Calculated properties

## Ru_i in amorphous TeO2, q = -1 e, Fermi level in mid-gap, arithmetic mean over the global-minimum sites of the cells
r2SCAN+rVV10 on r2SCAN geometries results
remark: not checked against measurements; a learned potential made the glass
E_sol vs. bulk Ru: 1.71 eV
dissolution energy with respect to a free Ru atom: -4.97 eV

## polar orthorhombic (Pca21) Hf0.5Zr0.5O2 with Mg on 6.25% of the cation sites and Ta on 12.5% of the cation sites, stress-free, one quasi-random Hf13Zr13Ta4Mg2O64 cell
r2SCAN+rVV10 results
ECN(Mg): 6.2
average first-shell bond length of Mg: 2.146 Å
ECN(O): 3.3
average first-shell bond length of O: 2.118 Å

## O vacancy near the interface of SiO2 on the polar faces of GaN, 1.1 Å into the amorphous SiO2 from interface 2, the N face, (000-1), of GaN against SiO2, total charge 0, reaction: Si-Si + a free H atom → Si• + H-Si, or a bridge of H
r2SCAN + harmonic transition-state theory results
remark: one path at one site in one model; only H's modes are counted, with one too many at the saddle; no tunnelling; not checked against measurements
hydrogen-to-deuterium isotope effect on the forward reaction rate at 125 °C: 0.6
hydrogen-to-deuterium isotope effect on the forward reaction rate at 400 °C: 0.8
kH/kD for the reverse reaction at 125 °C: 2.0
kH/kD for the reverse reaction at 400 °C: 1.4

## germanium-silicon bond oxidation by an aqueous etchant of H2O2 plus HF in the Ge(SiH3)3-SiH3 cluster used to model SiGe, 1 mol dm⁻³ preassociated etchant, 3 further water molecules treated explicitly, oxidation in more than one elementary step
LC-ωPBE-D3(BJ)/SMD//B3LYP-D4 results
remark: this method missed its lab check; the change with temperature is unreliable; ωB97M-V's barriers for Ge and SiGe are far above those from measured etch rates
log10 k (Eyring, per bond, k in s⁻¹, 80 °C, 1 M preassociated etchant): -8.6

## gaseous Ta(NEtMe)2, name: bis(ethylmethylamido)tantalum
binary-encounter-Bethe (BEB) theory on G0W0 levels//ωB97X-D3(BJ) results
remark: not checked against measurements
total electron impact ionisation cross-section at 50 eV: 30.1 Å²
total electron impact ionisation cross-section at 70 eV: 31.0 Å²
total electron impact ionisation cross-section at 100 eV: 29.6 Å²
total electron impact ionisation cross-section at 200 eV: 22.9 Å²
total electron impact ionisation cross-section at 500 eV: 13.2 Å²
total electron impact ionisation cross-section at 1000 eV: 7.96 Å²

## alpha-aluminum oxide [R-3c], Hf-vacancy pair (Hf_Al–V_Al), charge 0, spin 1, about C1 symmetry, nucleus: O with 4 Al at 1.85 to 2.08 Å, 2.29 Å from the atom with the most spin
r2SCAN on HSE06 geometries results
remark: in a test radical the isotropic part was over 25% off the all-electron value
Fermi contact hyperfine coupling a_iso of ¹⁷O: -19.2 MHz
uniaxial hyperfine constant b of the oxygen-17 nucleus (A∥ = a + 2b): -12.6 MHz

## an extra W atom in hydrogenated amorphous silicon carbide (SiC:H) with 42% H, charge 0, mean over cells
r2SCAN+rVV10 on r2SCAN geometries results
remark: not checked against measurements; the glass is a bond-switching model; a lower path may be missing; an electronic state is unsure; a saddle is unconfirmed
barrier for 10 Å migration out of its deepest site: 7.45 eV

## second transition state (TS2) for breaking the Si-N bond of the Si3N4 model cluster SiF3-NHSiH3 with H3PO4 in water, 2 further explicit waters, etchant at 1 mol/L, associative path; at this point: H transfer
ωB97M-V/SMD//B3LYP-D4 results
Wiberg bond index of the Si–N bond to the leaving group: 0.65
charge of the central Si in Knizia's intrinsic atomic orbital scheme: 1.99 e
partial charge on the leaving nitrogen from intrinsic atomic orbital analysis: -1.10 e